Computed values

At the HSE06 (partly with r²SCAN force constants) + T-matrix and Boltzmann transport level, Al at the C position in 4H-SiC (4H, Al displaced from the h C lattice site like an interstitial adjacent to a vacancy, +3 charge state, 2 unpaired electrons, no free-carrier scattering, defect density 1×10²⁰ /cm³) (remark: the same calculation in r2SCAN missed its lab check on dopants that give free carriers; the defect's scattering is probably a little low; leaves out scattering by the defect's spin or reorientation; from a small supercell, whose images affect the defect strongly) shows a lattice thermal conductivity at 300 K (perpendicular to c) of 178 W/(m K) and a lattice thermal conductivity at 300 K (along c) of 140 W/(m K).
At the HSE06 (partly with r²SCAN force constants) + T-matrix and Boltzmann transport level, Ir at the Zn position in GaInZnO4 (space group R3m, rhombohedral) (ordered model, q = +3, n_def = 1×10²⁰ cm⁻³, without phonon-carrier scattering) (remark: the same calculation in r2SCAN missed its lab check on dopants that give free carriers; the defect's scattering is probably a little low; the real, disordered material conducts heat much less well) shows a lattice thermal conductivity at 300 K (perpendicular to c) of 18.1 W/(m K) and a lattice thermal conductivity at 300 K (along c) of 13.3 W/(m K).